Calculated properties

Q: What does HSE06 on r2SCAN+rVV10 geometries give for a (110) SrTiO3/CaTiO3 perovskite SL (1:3 cation layers per repeat, no external stress) (remark: not checked against measurements)?
A: The energy of formation from the perovskites, 0.25 SrTiO3 + 0.75 CaTiO3 is 38.2 meV per formula unit.